ωB97X-D3(BJ) run on gaseous H2NCH2CH2NH2, name: ethylenediamine finished: shortest C–N bond = 1.459 angstrom, greatest internuclear distance among the carbon–nitrogen bonds = 1.466 angstrom, nitrogen–hydrogen bond length = 1.013 angstrom, shortest C–H bond = 1.093 angstrom, greatest internuclear distance among the carbon–hydrogen bonds = 1.104 angstrom, internuclear separation R(C–C) = 1.521 angstrom